DFT results

Hf on C's site in C [Fd-3m] (charge -1, spin 1/2, about D2d symmetry, nucleus: C with 4 C at 1.54 Å, 5.28 Å from the atom with the most spin, mean of 8 alike) was studied in PBEsol on HSE06 geometries, where its carbon-13 contact hyperfine coupling equals 7.29 MHz, its ¹³C anisotropic hyperfine parameter b (A∥ = a + 2b) equals 0.11 MHz and its spin density integrated over the atom's Voronoi cell equals 0.003 electrons.
Within PBEsol on HSE06 geometries, the point defect Pt_Si in 4H-SiC (4H polytype, charge 0, spin 1, on the hexagonal site of Si, about Cs symmetry, nucleus: C with 4 Si at 1.88 to 1.89 Å, 4.75 Å from the atom with the most spin, mean of 2 alike) (remark: the ground state is unsure) is found to have a carbon-13 contact hyperfine coupling of 6.64 MHz, a ¹³C anisotropic hyperfine parameter b (A∥ = a + 2b) of 1.17 MHz and a spin density integrated over the atom's Voronoi cell of 0.022 electrons.
Within PBEsol on HSE06 geometries, the (Ca_Al + C_Al) complex in α-Al2O3 (charge +1, spin 1/2, about C1 symmetry, nucleus: C with 3 O at 1.28 to 1.30 Å, part of the defect, 2.71 Å from the atom with the most spin) (remark: a lower, rearranged state exists) is found to have a carbon-13 contact hyperfine coupling of 0.01 MHz, a ¹³C anisotropic hyperfine parameter b (A∥ = a + 2b) of 0.63 MHz and a spin density integrated over the atom's Voronoi cell of 0.000 electrons.